Calculated properties

We ran r²SCAN on the Ni$_{B}$ defect in zinc-blende BAs (charge-state-specific ground-state geometry) (remark: not checked against measurements) and found that its ΔV$_{rel}$ (q = -2, E$_{F}$ = E$_{V}$) is 9.8 Å^3, its Ω$_{rel}$ for q = -2 with E$_{F}$ at the conduction-band minimum is 12.0 Å^3, its dE_f/dε_∥ ((001) biaxial strain, tension positive, charge state -2, E$_{F}$ = E$_{VBM}$) is -132 meV/%, its strain derivative of the defect formation energy for uniaxial stress along [110] (tensile strain positive), charge state -2, E$_{F}$ at the VBM, minimum over defect orientations is -91 meV/% and its strain coefficient of the formation energy (tension positive) for uniaxial loading along [110] with free lateral relaxation, most positive over orientations, charge -2, Fermi level at E$_{V}$ is -39 meV/%. When an O atom (bonded to 2 Ga and 1 Zn; 2.92 Å from the defect) at interstitial H (charge -1; as a hydroxyl; nearest metals Zn at 2.5 Å, Ga at 2.5 Å, Ga at 2.5 Å, Ga at 2.6 Å and Ga at 2.8 Å) in amorphous Ga-Zn oxide (Ga:Zn = 5:1) is calculated with r²SCAN (remark: not checked against measurements; a learned potential made the glass; metals trap two of the electrons; includes a lasting rearrangement of the glass; without the cell's charged background, about 0.2 eV higher per unit of positive charge; with the core hole its sign may differ), the initial-state O 1s core-level binding energy shift relative to the O average in the defect-free film is -0.53 eV and the initial-state O 1s core-level binding energy shift relative to the same atom in the defect-free structure is -0.36 eV. When a vacancy of Al next to a vacancy of N in wurtzite AlN (space group P63mc) (net spin 0 μB at charge 0 and 1 μB at charge -1) is calculated with HISS (remark: this method missed its lab check), the charge-state transition level (0/-) referenced to the VBM is 2.91 eV and the charge-state transition level (0/-) under the CBM is 3.71 eV. We ran r²SCAN on an O atom (bonded to 1 In and 2 Ga; 3.16 Å from the defect) at an O vacancy holding two H (charge 0; as two H on metals; the missing O was bonded to 1 In, 2 Ga and 1 Zn; nearest metals Ga at 2.0 Å, Ga at 2.2 Å, In at 2.3 Å, Zn at 2.8 Å and Ga at 3.4 Å) in amorphous In-Ga-Zn-O (In:Ga:Zn = 2:3:1) (remark: not checked against measurements; a learned potential made the glass; with the core hole its sign may differ) and found that its initial-state O 1s core-level binding energy shift relative to the O average in the defect-free film is -0.24 eV and its initial-state O 1s core-level binding energy shift relative to the same atom in the defect-free structure is -0.17 eV. When the band of the C-C stretch of CH3 bonded to C (mixed with the skeletal bend at C bonded to three C and Pt; skeletal bend at Pt bonded to seven C and two Ru; one mode per cell) at the reacting site after the step Pt(MeCp)Me3 → Pt(MeCp)Me2* + Me* on p(2×2)-O on Ru(0001) at a quarter monolayer in hcp hollows (computational cell 1.0 nm² in area) is calculated with r2SCAN+rVV10 (remark: the product may have lower forms), the avg. bond length (stretching bonds) is 1.487 angstrom, the bond-parallel Cartesian force constant k$_{∥}$ between the two bonded atoms is 22.4 eV/Å² and the contrib. of named motion to band is 38 %. When the reaction MoHCp(CO)3* → MoH(cyclo[CCHCHCHCH])(CO)3* + H* on Mo(110) precovered with 9.1 CO per nm² (slab area 1.75 × 10⁻¹⁴ cm² per cell) is calculated with RPBE//rev-vdW-DF2 (remark: the barrier may be too high, as the path starts above the reactants' lowest state; a lower path, on which other bonds change too, may exist; any barrier to entering the layer is left out), the TS energy vs. gas-phase reactant is 2.61 eV. We ran r²SCAN on V on Al's site in IrAl (space group Pm-3m) (remark: not checked against measurements; the ideal crystal is unstable in this method) and found that its solution energy of V relative to bulk V and bulk Al is 1.26 eV. We ran r²SCAN on an O atom (bonded to 3 Ga; 3.82 Å from the defect) at interstitial H (charge -1; as a hydroxyl; nearest metals Ga at 2.5 Å, Ga at 2.5 Å, Ga at 2.6 Å, Ga at 2.6 Å and Ga at 2.9 Å) in amorphous ternary oxide containing indium and gallium in a mole ratio of 1 to 5 (remark: not checked against measurements; a learned potential made the glass; metals trap two of the electrons, and in HSE06 such forms are almost never as stable as charge +1; includes a lasting rearrangement of the glass; without the cell's charged background, about 0.2 eV higher per unit of positive charge; with the core hole its sign may differ) and found that its initial-state O 1s core-level binding energy shift relative to the O average in the defect-free film is 0.29 eV and its initial-state O 1s core-level binding energy shift relative to the same atom in the defect-free structure is -0.22 eV. We ran HISS on a vacancy on a Si site near the interface of pseudomorphic Ge on (001) Si (3.4 Å into the Si from interface 1, Si coordination 4) (remark: one site in one model; one charge is only metastable; a nearby site is lower; a lower state of another sort isn't counted; the defect moves or rebonds away from this site; the same calculation in HSE06 missed its lab check) and found that its (0/-1) charge transition level above the Ge VBM is -0.12 eV. We ran r²SCAN on Zn at the Σ3 (112) coherent twin (symmetric tilt about [1$\bar{1}$0]) in bcc W (solute coverage of 1.36 nm⁻²) (remark: this method missed its lab check) and found that its minimum segregation energy over all sites, relative to the most stable bulk W site (negative if bound) is -0.34 eV. We ran PBEsol ΔSCF on r2SCAN+rVV10 geometries on a C atom (bonded to H, 2 C and Mg; one of 4 alike) of intact adsorbed MgCp2 on pristine GaN(10$\bar{1}$0) (at a coverage of 1.01/nm²) (remark: not checked against measurements; partly dissociated, with a bond stretched by over 18%) and found that its carbon 1s core-electron binding energy shift (ΔCEBE) relative to the C site bonded to H, 2 C and Mg in a free magnesocene molecule is -0.32 eV. We ran transition-state theory on r2SCAN+rVV10 on the etch step (*N)2SiF2 + CHF3(g) → (*N)SiF3 + *N(CHF2) (CHF3 breaking the Si-N back bond; once the site has reacted with 1 HF; the site also has a dative bond to *NH2) on β-Si3N4(0001) with 6.0 NH2 and 6.0 NH per nm² (1.50 nm² cell) (remark: this method missed its lab check on barriers) and found that its log₁₀[r(1 Torr, 25 °C)/s⁻¹] for reaction from the gas phase (r per free site) is -42.3, its log₁₀[r(1 Torr, 250 °C)/s⁻¹] for reaction from the gas phase (r per free site) is -23.8, its log₁₀[r(1 Torr, 600 °C)/s⁻¹] for reaction from the gas phase (r per free site) is -13.7, its log10 of the rate constant in s⁻¹ for reaction from the adsorbed state at 25 °C is -39.6, its log10 of the rate constant in s⁻¹ for reaction from the adsorbed state at 250 °C is -17.9 and its log10 of the rate constant in s⁻¹ for reaction from the adsorbed state at 600 °C is -6.3. When an O atom (bonded to 3 In and 1 Ga; to 4 In without the defect; 3.54 Å from the defect) at interstitial H (charge -1; as a hydroxyl; nearest metals Ga at 2.4 Å, Ga at 2.6 Å, Ga at 2.6 Å, In at 2.7 Å and In at 3.4 Å) in amorphous In-Ga oxide (In:Ga = 1:1) is calculated with r²SCAN (remark: such values missed their lab check; a learned potential made the glass; metals trap two of the electrons, and in HSE06 such forms are almost never as stable as charge +1), the NQCC C_Q for ¹⁷O is 3.17 MHz and the electric-field-gradient (EFG) asymmetry η is 0.24. We ran RPBE on AlP (space group F$\bar{4}$3m, cubic) (sheared along [11$\bar{2}$] on (111), cell otherwise free to relax) (remark: the same calculation in r2SCAN missed its lab check; another distortion may set in much earlier) and found that its τ$_{ideal}$ (true shear stress, first peak) is 6.73 GPa. We ran r²SCAN on the Sn$_{Hf}$–N$_{O}$ pair in monoclinic HfO$_{2}$ (O site (3 × Hf, 2.04–2.14 Å), q = +1) and found that its QTAIM charge of a single Hf atom 2.8 Å away from the defect centre is 2.58 e, its QTAIM charge of a single Hf atom 3.0 Å away from the defect centre is 2.62 e, its QTAIM charge of a single O atom 3.2 Å away from the defect centre is -1.34 e, its QTAIM charge of a single O atom 3.3 Å away from the defect centre is -1.35 e, its O Bader charge averaged over 3 atoms located 3.6 Å from the center of the defect is -1.33 e and its QTAIM charge of a single O atom 3.7 Å away from the defect centre is -1.31 e. We ran binary-encounter-Bethe (BEB) theory on G0W0 levels//ωB97X-D3(BJ) on gaseous Ru(CO)3(tBu-dad) (name: tricarbonyl(1,4-di-tert-butyl-1,4-diazabutadiene)ruthenium) (remark: not checked against measurements) and found that its maximum total electron-impact ionization cross section is 48.5 Å² and its electron energy at which the ionization cross section peaks is 76 eV.